Simulation summary

formula  case  method  remark  activation barrier with respect to the separately adsorbed reactants [eV]
cyclo[CCHCH(O)CHCH](ads) + O(ads) → cyclo[CCCH(O)CHCH](ads) + OH(ads) on Mo(321)  -  optB88-vdW//rev-vdW-DF2  the same calculation in rev-vdW-DF2 missed its lab check  1.61
reaction Ru(dmpd)2* + H* → Ru(dmpd)* + Hdmpd* on Ru(0001) precovered with 5.0 H per nm²  1.59 nm² cell, Hdmpd: 2,4-dimethyl-1,3-pentadiene, dmpd: 2,4-dimethylpentadienyl  r²SCAN+rVV10//rev-vdW-DF2  the same calculation in rev-vdW-DF2 missed its lab check on clean surfaces' barriers; the search may have missed a lower arrangement of the layer; the barrier may be too low, as DFT didn't follow the whole path; DFT didn't follow the whole path  0.88